Simulation summary

formula & space group & case & method & remark & ionization potential [eV] \\
\hline
SiAsS & - & neutral vacant arsenic site in a sheet, supercell of 36 atoms & HSE12s & - & 5.32 \\
monoclinic RbAgS₃(001) surface & #15 & 7.0 Å thin film & DFT (PBEsol) & - & 4.64 \\
orthorhombic BeSiN2 & Pna21 & (100) surface, 12.4 Å film & BEEF-vdW & - & 6.00 \\
monoclinic WMoS₃Se & #8 & two-dimensional structure, 3 layers thick & r2SCAN+D3(BJ) & doubtful & 5.82 \\
monoclinic WMoS₂Te₂ & #6 & two-dimensional structure, 3 layers thick & rVV10 & doubtful & 5.00 \\
In₈Te₂Se₃S₃ & - & two-dimensional structure & DFT-LDA & doubtful & 5.64 \\
CoC₄N₂H₄Cl₂ & - & neutral antisite carbon on the chlorine sublattice in a sheet, supercell of 26 atoms & DFT (r2SCAN) & doubtful & 4.83 \\
V₂CdBr₆ & - & neutral vacant bromine site (next to 3 V) in a sheet, supercell of 27 atoms & DFT-LDA & not the ground state & 4.66 \\
ScSe2 & C2/m & (001) surface, 15.7 Å film & r2SCAN+rVV10 & - & 5.34 \\
Ga3N2P & C2 & (100) surface, 15.2 Å film & WC & - & 5.58 \\
trigonal BaVRuO₆(112̄0) surface & #149 & 5.1 Å thin film & DFT (PBEsol) & not the ground state & 5.58 \\
rhombohedral HgZn₄STe₄(112̄0) surface & #160 & 8.5 Å thin film & DFT (r2SCAN) & - & 5.49 \\